Computed values

- CsMn₂SnCl₈ (P3̄, No. 147): r2SCAN+U+rVV10 effective mass of electrons 0.75 m0
- Sr₃Te₂Se (P3̄m1, No. 164): r2SCAN+rVV10 effective mass of electrons 0.37 m0
- Fr₂MnVS₄ (C2/c, No. 15): r2SCAN+rVV10 effective mass of electrons 2.80 m0
- Cs₂PtCl₄ (P4/mmm, No. 123): r2SCAN+rVV10 effective mass of electrons 1.20 m0
- C₁₇H₁₇BrN₂ (P1̄, No. 2): r2SCAN+rVV10 effective mass of electrons 5.10 m0
- SrAl2SnS6 (C2/c): r2SCAN+rVV10 effective mass of electrons 0.36 m0
- C₁₃H₇F₆N₅ (C2/c, No. 15): r2SCAN+rVV10 effective mass of electrons 2.90 m0
- NdNpO₄ (R3̄m, No. 166): r2SCAN meta-GGA effective mass of electrons 6.60 m0